DFT results

[ωB97M-V//r2SCAN+rVV10] HCOOH adsorbed on OH-terminated amorphous Al2O3 (7.2 OH nm⁻²), coverage 0.90 per nm², reacted: split into CHO2 (on Al) and H (on O), 1 O-H bond opened (remark: not checked against measurements; one small patch, and a learned potential made the glass; the surface is metastable, as it has a lower form; other products may be lower): adsorption energy of the reacted state relative to the gas-phase molecule (negative if exothermic) = -1.35 eV
[vdW-DF2] PH3 adsorbed on the bare (111) facet of Rh, coverage 1.01 per nm², reacted: split into PH (on Rh) and 2 × H (on Rh), 2 P-H bonds opened (remark: the same calculation in r2SCAN+rVV10 missed its lab check; other products may be lower): adsorption energy of the reacted state relative to the gas-phase molecule (negative if exothermic) = -1.92 eV
[vdW-DF2] GeH4 adsorbed on the bare (111) facet of Pt, coverage 0.94 per nm², reacted: split into GeH (on Pt) and 3 × H (on Pt), 3 Ge-H bonds opened (remark: the same calculation in r2SCAN+rVV10 missed its lab check): adsorption energy of the reacted state relative to the gas-phase molecule (negative if exothermic) = -2.03 eV
[rev-vdW-DF2//r2SCAN+rVV10] HCl adsorbed on bare bixbyite In2O3(111), coverage 0.56 per nm², reacted: split into Cl (on In) and H (on O), 1 Cl-H bond opened (remark: not checked against measurements; other products may be lower): adsorption energy of the reacted state relative to the gas-phase molecule (negative if exothermic) = -2.44 eV
[r2SCAN+rVV10] O3 adsorbed on amorphous SiO2 with 4.1 Si-CH3 per nm², coverage 0.69 per nm², reacted: split into CH3O (with CH3 from the surface, unbound) and O2 (on C and Si), 1 O-O bond opened (remark: not checked against measurements; one small patch, and a learned potential made the glass; other products may be lower): adsorption energy of the reacted state relative to the gas-phase molecule (negative if exothermic) = -5.34 eV
[ωB97M-V//r2SCAN+rVV10] Cl2 on a Ge(100)-(2×1) slab whose dimer atoms each carry one H, coverage 0.78 per nm², reacted: split into 2 × Cl (on Ge), 1 Cl-Cl bond opened (remark: not checked against measurements; other products may be lower): adsorption energy of the reacted state relative to the gas-phase molecule (negative if exothermic) = -3.18 eV
[ωB97M-V//r2SCAN+rVV10] SiMe3F adsorbed on bare anatase TiO2(101), coverage 0.86 per nm², reacted: split into SiC3H9 (on O) and F (on Ti), 1 Si-F bond opened (remark: not checked against measurements; other products may be lower): adsorption energy of the reacted state relative to the gas-phase molecule (negative if exothermic) = -1.24 eV
[vdW-DF2] H2O adsorbed on the bare (110) facet of Mo, coverage 0.89 per nm², reacted: split into OH (on Mo) and H (on Mo), 1 O-H bond opened (remark: the same calculation in r2SCAN+rVV10 missed its lab check; other products may be lower): adsorption energy of the reacted state relative to the gas-phase molecule (negative if exothermic) = -1.84 eV